DFT results

Formula & Space group & System & Theory & Remark & Result \\
\hline
amorphous InGaZnO4 (a-InGaZnO4) & - & O atom (neighbours Zn at 2.03 Å (which has 5 O), In at 2.04 Å (4 O), Zn at 2.04 Å (4 O), Zn at 2.15 Å (4 O); 2.38 Å from the defect) at an O vacancy holding one H (charge +1; as H on metal; the missing O was bonded to 1 In, 1 Ga and 1 Zn; nearest metals Ga at 1.8 Å, Zn at 2.1 Å, In at 2.4 Å, Zn at 3.0 Å and Ga at 3.5 Å) & HSE06 on r²SCAN geometries & such values missed their lab check; a learned potential made the glass; includes a lasting rearrangement of the glass & ¹⁷O C_Q -4.05 MHz; η (EFG) 0.48 \\
amorphous In-Ga-Zn oxide (In:Ga:Zn = 3:1:1) & - & O atom (bonded to 2 In and 1 Ga; 3.68 Å from the defect) at interstitial H (charge +1; as a hydroxyl; nearest metals In at 2.5 Å, Ga at 2.6 Å, In at 2.7 Å, In at 2.7 Å and In at 2.8 Å) & HSE06 on r²SCAN geometries & such values missed their lab check; a learned potential made the glass & ¹⁷O C_Q 4.46 MHz \\
the reaction CH3C(C)CH* → CH3C(C)C* + H* on Ru(0001) & - & - & rev-vdW-DF2 & this method missed its lab check & activation barrier relative to the adsorbed reactant 0.63 eV \\
a-In–Ga–Zn–O with cation ratio In:Ga:Zn = 3:1:2 & - & In atom (bonded to 5 O at 2.02 to 2.27 Å), no defects, quench #6 & HSE06 on r²SCAN geometries & such values missed their lab check, which had only other elements; a learned potential made the glass & C_Q(¹¹⁵In) -348 MHz \\
bare cubic TaN(100), distorted & - & reaction H2 → H* + H* (with one H going to the surface's N), A = 1.54 nm² per cell & RPBE//r²SCAN+rVV10 & r2SCAN+rVV10 missed its lab check on barriers; a structure isn't fully relaxed; its electronic state is in doubt; the ideal slab's distortion is peculiar to this cell & activation energy from the adsorbed state 0.59 eV; apparent barrier (transition state vs. separated reactants) 0.73 eV \\
the reaction CoH* → Co* + H* on Co(0001) & - & - & r²SCAN+rVV10//rev-vdW-DF2 & the same calculation in rev-vdW-DF2 missed its lab check; the saddle is mainly another motion than the bond's breaking & activation barrier relative to the adsorbed reactant 0.11 eV \\
rhombohedral YOF & - & zirconium substitutional on yttrium (Zr_Y) & DD-RSH-CAM & a further charge may be stable; this method missed its lab check & highest stable charge state 1 e \\
the aqueous cleavage of the Si-O bond of Si(OH)F2-OSi(OH)3 (a cluster model of SiO2) by HF with H3O⁺ & - & 3 further explicit waters, etchant at 1 mol/L, its parts already together, associative path & ωB97M-V/SMD//B3LYP-D4 & this method missed its lab check & electronic part (gas phase) of the Gibbs activation barrier at 25 °C -32.6 kJ/mol; continuum solvation contribution to the Gibbs energy of activation at 25 °C -5.6 kJ/mol; vibrational zero-point term in the activation Gibbs energy at T = 25 °C 17.7 kJ/mol; thermal enthalpy contribution to the Gibbs free energy of activation at 25 °C -0.8 kJ/mol; entropy correction (-TΔS) to the Gibbs activation energy at 25 °C 57.9 kJ/mol \\
trisilylamine adsorbed on bare β-Ga2O3(010) & - & molecular adsorption, coverage 0.73 nm⁻² & HSE06-D3//r²SCAN+rVV10 & not checked against measurements; the surface is metastable, as it has a lower form; at best metastable, as a reacted form is lower in r2SCAN+rVV10 & adsorption energy (negative if bound) -2.32 eV \\
amorphous HfO2 bearing 6.7 OH groups per square nanometer & - & surface Hf atom (bonded to 6 O, and to O of the adsorbate; 3.3 Å below the adsorbate-free surface's top heavy atom) beside intact adsorbed benzaldehyde, adsorbate coverage of 0.84 per nm² & r²SCAN ΔSCF on r²SCAN+rVV10 geometries & its lab check passed, but had no case like this; one small patch, and a learned potential made the glass; its calibration, in a metal, may not carry over; less sure for a transition metal in a compound & Hf 4f7/2 XPS peak position on a binding-energy scale zeroed at the adsorbate-free surface's vacuum level and calibrated with one measured line 20.80 eV \\
CH3CHCH2 + O → CH2CHCH2 + OH reaction with all species adsorbed on Cu(111) & - & - & r²SCAN+rVV10//rev-vdW-DF2 & the same calculation in rev-vdW-DF2 missed its lab check; a lower minimum lies just before the saddle & activation barrier from reactants adsorbed at infinite separation 0.49 eV \\
the gas-phase oxidative addition Ir(acac)(CO) + CH3OH → IrH(CH3O)(acac)(CO) & - & acac: acetylacetonate & transition-state theory with Eckart tunneling on ωB97M-V//ωB97X-D3(BJ) & this method missed its lab check on rates; overstated, as the saddle lies below the reactants; may be far slower at low pressure & log10 of the reaction efficiency k/k_coll at 100 °C in the high-pressure limit -0.1; log10 of the reaction efficiency k/k_coll at 200 °C in the high-pressure limit -0.7; log10 of the reaction efficiency k/k_coll at 300 °C in the high-pressure limit -1.5; log10 of the reaction efficiency k/k_coll at 400 °C in the high-pressure limit -2.0 \\
appearance of Br⁺ from gaseous CHBrI2 under electron impact (co-products: CHI2 + 2 e⁻) & - & - & ωB97M-V//ωB97X-D3(BJ) & - & 0 K thermochemical limit for the reaction 14.16 eV \\
GaN & - & rhodium substitutional on gallium (Rh_Ga) & G0W0@r²SCAN + r²SCAN relaxation energies & less sure for a partly filled d or f shell; the host's gap may be too narrow; not converged with the cell's size; not checked against measurements & E(1+/2+) - E_VBM 1.04 eV \\
wet-etch step in which aqueous HF2⁻ breaks the W-O bond of the WO3 cluster model WO2(OH)-OWO2OH & - & 3 additional explicit waters, etchant concentration 1 mol L⁻¹, via initial coordination of the entering ligand to the metal, not the lowest route located & PBE0-D3(BJ)/SMD//B3LYP-D4 & this method missed its lab check; the metal has fewer neighbors than in many solids, so may react far more easily than its film; the metal may hold too few waters; ωB97M-V's barriers on metals are below measured ones; forms with a further bridge, which can be much lower, were left out & Gibbs free energy barrier at 25 °C (largest rise from the reactants or any preceding minimum) 40.4 kJ/mol \\
Ti(CH3CH(CH3)O)* → Ti* + CH3CH(CH3)O* over the N/Ti-terminated TiN (100) surface & - & - & harmonic transition-state theory on r²SCAN+rVV10//rev-vdW-DF2 & the same calculation in rev-vdW-DF2 missed its lab check on barriers & lg(k_fwd/s⁻¹) at 200 °C -4.2; lg(k_fwd/s⁻¹) at 300 °C -1.3; lg(k_fwd/s⁻¹) at 400 °C 0.7; log10 kb (s⁻¹ per site, unit coverages) at 300 °C 11.3 \\
amorphous Al2O3 surface bearing 7.2 OH groups per nm² & - & reaction C2H3O2* + H* → AcOH at a full inhibitor layer of acetic acid (bound by AcOH + OH* → C2H3O2* + H2O; 5.4 per nm²), A = 1.11 nm² per cell & transition-state theory on ωB97M-V//r²SCAN+rVV10 & r2SCAN+rVV10 missed its lab check on layers' densities and losses; an unconfirmed saddle; one patch of a glass that a learned potential made; other bonds change too; the loss may only thin the layer; the slab has a lower form; with estimated vibrations & log10 of net reaction events per site per second at 150 °C, disregarding competing reactions -8.3; log10 of net reaction events per site per second at 250 °C, disregarding competing reactions -4.1; log10 of net reaction events per site per second at 350 °C, disregarding competing reactions -1.3; log10 of net reaction events per site per second at 450 °C, disregarding competing reactions 0.7 \\
regular network O atom close to the interface of amorphous Al2O3 on amorphous InGaZnO4 & - & 2.0 Å into the amorphous Al2O3 from interface 2, total charge +1, reaction: O-H → H on another O, sought towards the channel's middle & r2SCAN meta-GGA & one path at one site in one model; only H's modes are counted; not checked against measurements & zero-point energy contribution to the forward reaction barrier for hydrogen (¹H) -0.140 eV; change in forward barrier height due to zero-point energy, deuterated -0.099 eV; ZPE(transition state) − ZPE(final state) for hydrogen -0.141 eV; ΔE_ZPE,rev (D) -0.100 eV; ΔZPE of reaction for H 0.001 eV; ZPE correction to ΔE_rxn with D in place of H 0.001 eV \\
4H-SiC & P63mc & complex of a boron substitutional on carbon and a boron substitutional on carbon (B_C–B_C), 4H polytype, charge +1, spin 1/2, on the quasi-cubic site of C and the quasi-cubic site of C, about C1 symmetry, nucleus: C with 4 Si at 1.88 to 1.90 Å, 2.97 Å from the atom with the most spin & PBEsol on HSE06 geometries & probably depends on the cell's size & isotropic ¹³C hyperfine coupling constant 11.9 MHz; dipolar part of the ¹³C hyperfine interaction, (A∥ − A_iso)/2 9.16 MHz; spin-up minus spin-down electron count in the atom's Voronoi cell 0.087 electrons \\
OsAl & Pm-3m & one N atom captured by the Al monovacancy, 2 Al and 3 Os neighbouring N, after migration of one Os from its own sublattice to that of Al, energy to create the vacancy included, N supplied by NH3 liberating H2, Al removed to a pure Al reservoir & PBEsol on rescaled r²SCAN geometries & not checked against measurements & energy of solution ΔE_sol (ZPE not included) 4.49 eV; ΔE_sol (with r2SCAN ZPE correction) 4.09 eV \\
O-deficient antipolar orthorhombic (Pbca) HfO2 with 1.56% of the O sites vacant, uncompensated & - & clamping: polar-phase (001) plane at -2% biaxial strain, orientation: lowest in energy for this phase, cell: Hf32O63 & r²SCAN+rVV10 & - & effective coordination number of Hf 6.7; mean bond length around Hf 2.133 Å; effective coordination number of O 3.4; mean bond length around O 2.131 Å \\
the gas-phase dissociative electron attachment e⁻ + Ru(acac)2(CO)2 → Ru(acac)(CO)2 + acac⁻ & - & acac: acetylacetonato & r²SCAN-D4//ωB97X-D3(BJ) & not checked against measurements & 0 K thermochemical limit for the reaction 0.57 eV \\
the reactant complex of the gas-phase reaction MoO2Br2 + B(OH)(OSiH3)2 → MoO(OB(OSiH3)2)(OH)Br2 & - & singlet; second reactant: a molecular model of boron's hydroxyl; surface modeled: silica & ωB97M-V//ωB97X-D3(BJ) & not checked against measurements & enthalpy change from the free reactants at 298 K -28.7 kJ/mol \\
HF-induced splitting of Si(OH)3-OSiH3 (SiO2 model cluster) at its Si–O bond under aqueous conditions & - & 4 added explicit waters, c(etchant) = 1 mol/L, along the associative path & B3LYP-D4/C-PCM & this method missed its lab check & free energy difference at 25 °C between the two points that fix the ωB97M-V barrier (upper minus lower) 59.8 kJ/mol \\